1. Mo2S2SeTe, sheet, +2.4% biaxial strain in its plane: HSE06 (remark: doubtful: two programs disagree under PBEsol) spectral absorptance of the suspended film at a wavelength of 589 nm 4.420 %, spectral absorptance of the suspended film at a wavelength of 193 nm 13.69 %